First-principles data

Task: estimate the GAM result for CrF6Ni (No. 148).
Answer: net magnetization 0.00 μB per atom

Q: What does DFT (LDA) give for Ba5AuZn4 (P4/mmm)?
A: The E_form is -0.22 eV per atom.

Task: estimate the DFT-r2SCAN result for DyInSe2 (No. 166).
Answer: net magnetization 1.20 μB per atom

Q: What does DFT-PBEsol give for CGaMoTi (No. 164)?
A: The DOS near E_F (about ±0.2 eV) is 0.298 states/eV per atom, the shear modulus (VRH average) is 122.5 GPa, the VRH-averaged elastic modulus E is 299.6 GPa, the elastic constant C11 is 333.1 GPa, the elastic constant C12 is 86.63 GPa and the elastic constant C13 is 119.8 GPa.

Task: estimate the rVV10 result for CuLa4PdZn2 (No. 187) (remark: doubtful).
Answer: c-axis length 12.37 Å

Q: What does SevenNet-0 (machine-learned potential) give for Hf2CoSi2 (C2/m) (-1.5% biaxial strain in the (001) plane)?
A: The strain-induced change in total energy is 5.280 meV/atom and the average in-plane stress (σ_xx + σ_yy)/2 (tensile > 0) is -3.682 GPa.

Task: estimate the DFT-r2SCAN result for BiLa4S7 (No. 115) (at 3 GPa).
Answer: theoretical bandgap 0.00 eV

Q: What does DFT-r2SCAN give for Pb2ScO3F (P4/nmm)?
A: The E_form is -2.41 eV per atom.